Calculated properties

Crystal & Space group & Functional & Theoretical VBM–CBM gap [eV] \\
\hline
monoclinic C$_6$HBr$_2$N$_3$O$_6$ & C2 & DD-RSH-CAM & 5.11 \\